Simulation summary

According to r2SCAN+D3(BJ), rhombohedral C4Cl3CoO4Ge (#146) has a lowest optical-branch frequency at the BZ center (negative for an imaginary mode) of 55.35 1/cm.

At the DFT (PBEsol) level, Al4AsSb3 (R3m) shows a lowest optical-branch frequency at the BZ center (negative for an imaginary mode) of 41.56 1/cm.

According to PET-OMAD-S (machine-learned potential), tetragonal SnPt2SrGe (#129) has a lowest optical-branch frequency at the BZ center (negative for an imaginary mode) of -37.46 1/cm.

At the PET-OMat-S (machine-learned potential) level, tetragonal NiCeAs2 (#129) shows a lowest optical-branch frequency at the BZ center (negative for an imaginary mode) of 73.48 1/cm.

At the r2SCAN+D3(BJ) level, monoclinic C5H6O2 (#14) (at 4.5 GPa) shows a lowest optical-branch frequency at the BZ center (negative for an imaginary mode) of 67.98 1/cm.

According to SevenNet-0 (machine-learned potential), Sc4RhNi2Zn (R-3m) has a lowest optical-branch frequency at the BZ center (negative for an imaginary mode) of 55.24 1/cm.

At the MACE-MPA-0 (machine-learned potential) level, Sc2CoPb (P4/mmm) shows a lowest optical-branch frequency at the BZ center (negative for an imaginary mode) of 63.37 1/cm.

According to DFT (PBEsol), cubic Al12Cr (#204) has a lowest optical-branch frequency at the BZ center (negative for an imaginary mode) of 154.3 1/cm.

At the PET-OMat-S (machine-learned potential) level, Hg2GeSiP4 (I-4) shows a lowest optical-branch frequency at the BZ center (negative for an imaginary mode) of 42.27 1/cm.

According to Stillinger-Weber (force field), rhombohedral Zn3Cd2S3Se2 (#160) has a lowest optical-branch frequency at the BZ center (negative for an imaginary mode) of 50.48 1/cm.

At the r2SCAN+rVV10 level, tetragonal Ag2Ca2STeF2 (#99) shows a lowest optical-branch frequency at the BZ center (negative for an imaginary mode) of 40.70 1/cm.

At the PET-MAD-S 1.6 (machine-learned potential) level, tetragonal MgNa2Br2Cl2 (#139) shows a lowest optical-branch frequency at the BZ center (negative for an imaginary mode) of -62.84 1/cm.

According to PET-OMat-S (machine-learned potential), cubic MgMnNb6 (#200) has a lowest optical-branch frequency at the BZ center (negative for an imaginary mode) of 73.07 1/cm.

At the PET-OMat-S+D3(BJ) (machine-learned potential) level, C4H3BrN2 (P21/c) (at 6 GPa) (remark: doubtful: the cell isn't fully relaxed) shows a lowest optical-branch frequency at the BZ center (negative for an imaginary mode) of 28.10 1/cm.

At the HSE06+D3(BJ) level, rhombohedral CH6F6N3As (#166) (at 1.5 GPa) shows a lowest optical-branch frequency at the BZ center (negative for an imaginary mode) of 58.38 1/cm.

According to PET-OMat-S (machine-learned potential), orthorhombic Pd4Ti2HfSb4 (#40) has a lowest optical-branch frequency at the BZ center (negative for an imaginary mode) of 53.14 1/cm.

According to SevenNet-0 (machine-learned potential), CdCr2TiO6 (R3) has a lowest optical-branch frequency at the BZ center (negative for an imaginary mode) of 89.94 1/cm.

According to DFT (PBEsol), TaIrCu4 (F-43m) has a lowest optical-branch frequency at the BZ center (negative for an imaginary mode) of 96.92 1/cm.

At the DFT (r2SCAN) level, monoclinic BiZrPt16 (#12) shows a lowest optical-branch frequency at the BZ center (negative for an imaginary mode) of 64.53 1/cm.

At the PET-OMat-S (machine-learned potential) level, orthorhombic CdCa2AsSb (#36) shows a lowest optical-branch frequency at the BZ center (negative for an imaginary mode) of 49.04 1/cm.

According to DFT (PBEsol), rhombohedral CaBaPBr (#166) has a lowest optical-branch frequency at the BZ center (negative for an imaginary mode) of 46.51 1/cm, an average ε_∞ of 5.252, a directionally averaged long-wavelength refractive index of 2.292 and a n_e − n_o of -0.110.

According to rVV10, orthorhombic PbBaNCl (#25) has a lowest optical-branch frequency at the BZ center (negative for an imaginary mode) of -58.28 1/cm.

At the rVV10 level, monoclinic C2H12F6N6Ti (#12) (at 4 GPa) shows a lowest optical-branch frequency at the BZ center (negative for an imaginary mode) of 60.65 1/cm.

At the DFT (PBEsol) level, rhombohedral TiSi4C5 (#160) shows a lowest optical-branch frequency at the BZ center (negative for an imaginary mode) of 102.2 1/cm.